Simulation summary

K2VMo5S6 (space group Pm, monoclinic) / PBE / density 4.32 g/cm³ / energy above competing phases 19 meV/atom / cohesive energy 4.91 eV/atom / states at Fermi level 0.30 per eV per atom
KP7 (space group P2_1/m, monoclinic) / r2SCAN+rVV10 / density 2.00 g/cm³ / energy above competing phases 59 meV/atom / cohesive energy 3.39 eV/atom
Li2Ge2S5 (space group Cmc21) / r2SCAN / density 2.70 g/cm³ / energy above competing phases 7 meV/atom / cohesive energy 3.67 eV/atom
CaCoGe2 (space group Cmcm, orthorhombic) / PBEsol / density 5.69 g/cm³ / states at Fermi level 0.58 per eV per atom
LuNiIrB (space group P3212) / r2SCAN / density 12.97 g/cm³ / energy above competing phases 3 meV/atom / cohesive energy 6.30 eV/atom / states at Fermi level 0.40 per eV per atom
tetragonal CsAuBr3 perovskite (space group I4/mmm) / r2SCAN+rVV10 / density 5.69 g/cm³ / energy above competing phases -47 meV/atom / cohesive energy 2.83 eV/atom
Re2Cu (space group P6_3/mmc, hexagonal) / PBE / density 16.83 g/cm³ / energy above competing phases 174 meV/atom / cohesive energy 6.23 eV/atom / states at Fermi level 0.62 per eV per atom
LiOs2Be7Si2 (space group R3m, rhombohedral) / r2SCAN / density 7.59 g/cm³ / energy above competing phases 127 meV/atom / cohesive energy 4.70 eV/atom / states at Fermi level 0.25 per eV per atom